| crystal | system | functional | remark | initial-state O 1s binding energy relative to the average for oxygen in the defect-free film [eV] | initial-state O 1s core-level binding energy shift relative to the same atom in the defect-free structure [eV] |
|---|---|---|---|---|---|
| amorphous InGaZnO₄ generated with a cooling rate of 270 K/ps | O atom (bonded to 2 In, 1 Ga and 1 Zn; 2.39 Å from the defect) at an O vacancy holding one H (charge +1; as H on metal; the missing O was bonded to 1 In and 2 Ga; nearest metals Ga at 1.8 Å, Ga at 2.0 Å, In at 2.5 Å, In at 3.2 Å and Zn at 3.2 Å) | DFT (r2SCAN) | not checked against measurements; a learned potential made the glass; includes a lasting rearrangement of the glass; without the cell's charged background, about 0.2 eV higher per unit of positive charge; with the core hole its sign may differ | 0.65 | 0.50 |